Simulation summary

With rev-vdW-DF2, we obtain for Co(CO)$_{2}$(NO) adsorbed on the Co/Si-terminated CoSi$_{2}$(110) surface a length of the N–O bond in the adsorbed state of 1.16 Å.